DFT results

monoclinic Mg2Si5N8 in #9; r2SCAN; elastic modulus c11: 321 GPa; elastic modulus c12: 107 GPa; elastic modulus c13: 89.9 GPa; elastic modulus c22: 313 GPa; elastic modulus c23: 75.8 GPa; elastic modulus c33: 315 GPa
orthorhombic Mg2ScPN4 in #31; r2SCAN; elastic modulus c11: 267 GPa; elastic modulus c12: 132 GPa; elastic modulus c13: 123 GPa; elastic modulus c22: 244 GPa; elastic modulus c23: 92.5 GPa; elastic modulus c33: 208 GPa
C6H8MnO4S2 in P21212; r²SCAN+rVV10 and HSE06; elastic modulus c44: 12.1 GPa; elastic modulus c55: 14.4 GPa; elastic modulus c66: 16.9 GPa
tetragonal MgTiNi2Bi2 in #122; r2SCAN; elastic modulus c11: 177 GPa; elastic modulus c12: 62.4 GPa; elastic modulus c13: 59.8 GPa; elastic modulus c33: 180 GPa; elastic modulus c44: 55.6 GPa; elastic modulus c66: 52.5 GPa
orthorhombic MgCo2Mn2O8 in #44; r²SCAN+U and HSE06; elastic modulus c11: 262 GPa; elastic modulus c12: 88.7 GPa; elastic modulus c13: 127 GPa; elastic modulus c22: 288 GPa; elastic modulus c23: 118 GPa; elastic modulus c33: 225 GPa
trigonal Mg2TeSe in #156; r²SCAN+rVV10 and r²SCAN; elastic modulus c11: 64.6 GPa; elastic modulus c12: 35.8 GPa; elastic modulus c13: 30.3 GPa; elastic modulus c33: 68.5 GPa; elastic modulus c44: 12.7 GPa; elastic modulus c14: -1.0 GPa
cubic BaSrAuP in #216; r²SCAN+rVV10 and r²SCAN; elastic modulus c11: 98.7 GPa; elastic modulus c12: 21.6 GPa; elastic modulus c44: 19.8 GPa
monoclinic SrMg3TiN4 in #8; r2SCAN; elastic modulus c44: 60.1 GPa; elastic modulus c55: 84.0 GPa; elastic modulus c66: 75.7 GPa; elastic modulus c15: 3.2 GPa; elastic modulus c25: -0.7 GPa; elastic modulus c35: 5.1 GPa
orthorhombic BaGeSe2 in #26; r²SCAN+rVV10 and r²SCAN; elastic modulus c11: 59.7 GPa; elastic modulus c12: 30.3 GPa; elastic modulus c13: 22.5 GPa; elastic modulus c22: 59.4 GPa; elastic modulus c23: 25.9 GPa; elastic modulus c33: 75.4 GPa
LiB6C in Amm2; r2SCAN; elastic modulus c11: 598 GPa; elastic modulus c12: 15.7 GPa; elastic modulus c13: 73.9 GPa; elastic modulus c22: 388 GPa; elastic modulus c23: 60.8 GPa; elastic modulus c33: 588 GPa
orthorhombic AgAlTeSe in #24; r²SCAN+rVV10 and r²SCAN; elastic modulus c44: 20.1 GPa; elastic modulus c55: 19.2 GPa; elastic modulus c66: 24.0 GPa
ZrSiTe4 in Cmc21; r²SCAN+rVV10 and r²SCAN; elastic modulus c44: 21.1 GPa; elastic modulus c55: 23.3 GPa; elastic modulus c66: 14.6 GPa